DFT results

thortveitite-type In2Ge2O7 in C2/m, monoclinic / HSE / shortest bond length from Ge to its first coordination sphere: 1.720 Å / distance from germanium to the furthest atom in its first coordination sphere: 1.752 Å
BaAg2GeSSe3 in Cm / HSE / shortest bond length from Ge to its first coordination sphere: 2.213 Å / distance from germanium to the furthest atom in its first coordination sphere: 2.356 Å
SnGeSi4C4 in Cm, monoclinic / r²SCAN / shortest bond length from Ge to its first coordination sphere: 2.292 Å / distance from germanium to the furthest atom in its first coordination sphere: 2.316 Å
CaGe2O5 in P-1, triclinic, pressure: 12 GPa / HSE (remark: doubtful: two programs disagree under PBEsol) / shortest bond length from Ge to its first coordination sphere: 1.719 Å
PtGe6S2Se5 in C2/m, monoclinic / GGA-PBEsol / shortest bond length from Ge to its first coordination sphere: 2.550 Å